Calculated properties

[r²SCAN] Sc2Fe2Co15 (R-3m, rhombohedral): magnetic moment = 1.59 μB/atom